Calculated properties

Task: estimate the HSE06 result for interstitial O in amorphous InGaZnO4 of low density (5.53 g/cm³) (at a site where it rests at charge 0 as a peroxide ion, with O bonded to In at 2.29 Å, In at 2.29 Å, and O bonded to In at 2.12 Å, In at 2.22 Å, In at 2.31 Å, Fermi level at the conduction band minimum, against ½O2) (remark: a learned potential made the glass; not checked against measurements, and a related check on crystals missed; one site in one model).
Answer: formation energy (charge 0) 1.26 eV and formation energy (charge -2) -1.17 eV